First-principles data

## cubic CdSe(110) deposited on SrCN2(11-20)
r2SCAN+rVV10 results
interfacial work of separation: 0.765 J/m2
shortest interatomic distance across the interface: 2.29 Å
interfacial dipole shift: 1.90 eV